Computed values

[r²SCAN] V2Ru3Ir3 (space group Pm): E_form = -0.4 eV per atom
[r²SCAN+rVV10] C6H12N2O5 (space group C2/c): E_form = -0.5 eV per atom
[r²SCAN] YSe2 (space group P2_1/c): E_form = -1.8 eV per atom
[r²SCAN] Mg2PaOsO8 (space group Cmmm): E_form = -2.5 eV per atom
[r²SCAN+U+rVV10] CsSrFe2Br8 (space group P-1): E_form = -1.3 eV per atom
[r²SCAN+rVV10] Sr4Te3 (space group R-3m): E_form = -1.7 eV per atom
[r²SCAN] Y8As3PS4 (space group R-3m): E_form = -2.1 eV per atom
[r²SCAN+rVV10] NaInNpS4 (space group Imma): E_form = -1.3 eV per atom
[r²SCAN] Li2CdSiS4 (space group I-4): E_form = -1.1 eV per atom
[r²SCAN] LaTa2O5N (space group Pc): E_form = -3.0 eV per atom
[r²SCAN] Fe2Co7Ni (space group C2/m): E_form = 0.0 eV per atom
[r²SCAN] Ag13Au2 (space group P-1): E_form = 0.0 eV per atom